First-principles data

| Formula | Symmetry | Theory | E_form [eV atom⁻¹] |
|---|---|---|---|
| Ir3 Ru1 Zn12 | No. 187 | DFT (r2SCAN) | -0.2 |
| Bi3 K1 Sr7 Te3 | No. 146 | r2SCAN+rVV10 | -1.4 |
| B3 Cu3 Mg1 Ni9 Tb2 | No. 166 | DFT (r2SCAN) | -0.4 |
| B3 Ba1 H1 N4 | No. 62 | DFT (r2SCAN) | -1.2 |
| Ni7 Te2 Zn4 | No. 99 | DFT (r2SCAN) | -0.2 |
| Na1 S4 Ti1 | No. 14 | r2SCAN+rVV10 | -1.1 |
| Ga1 Rb1 Se2 | No. 15 | r2SCAN+rVV10 | -1.1 |
| Ti4Nb2SnB10S2 | P-6m2 | DFT (r2SCAN) | -1.0 |
| Co2 Sc1 Si2 Ti1 | No. 14 | DFT (r2SCAN) | -0.8 |
| C1 Mg1 N1 O1 Ti2 | No. 129 | DFT (r2SCAN) | -2.0 |
| thorium pyrophosphate | No. 19 | DFT (r2SCAN) | -3.0 |
| K1 P1 Sn1 | No. 186 | r2SCAN+rVV10 | -0.5 |
| Re1 Tc1 V6 | No. 139 | DFT (r2SCAN) | -0.3 |
| Cs1 Cu1 Te1 | No. 51 | HSEsol | -0.7 |
| Ge1 O4 Te1 | No. 11 | r2SCAN+D4 | -1.4 |
| O7 Si2 Tl2 | No. 14 | DFT (r2SCAN) | -2.0 |
| cobalt monogermanide | No. 62 | DFT (r2SCAN) | -0.1 |
| Cl4 Cu1 Nd1 | No. 88 | r2SCAN+rVV10 | -2.0 |
| AlGeSbO6 | P42nm | r2SCAN+rVV10 | -2.2 |
| half-Heusler ScRhTe | - | r2SCAN+rVV10 | -1.2 |
| Li2Pt3P | R-3m | DFT (r2SCAN) | -0.7 |
| Hf1 Na2 Te3 | No. 148 | r2SCAN+rVV10 | -1.1 |
| Bi1 Ca1 O6 Sr1 Ta1 | No. 146 | DFT (r2SCAN) | -2.8 |
| O4 Ta1 Tl1 | No. 13 | hybrid DFT (HSE06) | -2.0 |